Computed values

Task: estimate the HSE06 result for AgGa3N20O56 (#1).
Answer: calculated minimum direct energy gap 1.64 eV

Task: estimate the the study of adsorption in HSE06 (starting from r²SCAN's structures) result for the (110) surface of SrIrGa3 (Cmcm).
Answer: E_ads(H) from HSE06 -0.36 eV, E_ads(S) from HSE06 -1.646 eV and hydrogen adsorption energy minus sulfur adsorption energy with the HSE06 hybrid functional 1.29 eV

Task: estimate the r²SCAN result for the tetragonal spinel NbZnLiO4 (100) surface.
Answer: γ_surf 0.79 J/m2

Q: What does r²SCAN give for ordered Sr2MnSn0.25Ge1.75OS6 (#8)?
A: The compression modulus is 45 GPa.

Q: What does r²SCAN give for the Er5GeS4 (001) surface (#87) (remark: on (001), N next to Er, H to Er and Ge)?
A: The dissociative adsorption barrier of gas-phase NH3 (r2SCAN) is 0.16 eV, the ΔE‡_diss(NH3*, r²SCAN) is 1.12 eV, the r2SCAN transition-state energy for NH3 dissociation is 0.16 eV and the E_ads(dissociated NH3, adjacent fragments, r2SCAN) is -0.35 eV.

Q: What does the study of a defect (r²SCAN, against HSE06's band edges) give for Mn_{Hf} in Hf3O3N2 (#63)?
A: The defect formation enthalpy at mid-gap E_F under the growth conditions most favourable to the defect is 2.04 eV.

Task: estimate the r²SCAN result for the Cu2Tb3Ge4 (110) surface (#12).
Answer: work function 3.43 eV

Q: What does GGA-PBEsol give for the WTa4 (210) surface (#87)?
A: The γ_surf is 2.88 J/m2.

Task: estimate the HSE06+D3 result for Er2PbI2 (#166).
Answer: ΔE_f -1.17 eV per atom

Task: estimate the r²SCAN result for B_{i} in Au12Pd5Ba2 (#166).
Answer: E_bind (single B interstitial) -0.39 eV, relaxation volume of one B interstitial 11.8 Å^3 and difference in total cell magnetic moment (with minus without one interstitial B atom) 0.00 Bohr magnetons

Q: What does HSE06 give for ZrSm2S5 (#62) (remark: 4f levels left out)?
A: The calculated E_gap is 1.86 eV.

Q: What does r²SCAN+U+rVV10 give for Ti5Pb5O14 (#1)?
A: The net spin moment is 0.00 Bohr magnetons per atom.